Simulation summary

Rh3Cu7 (space group C2/m), (110) facet, 7.0 Å thick; HISS; mean density of states in a window of roughly ±0.2 eV centred on EF 0.384 states/eV per atom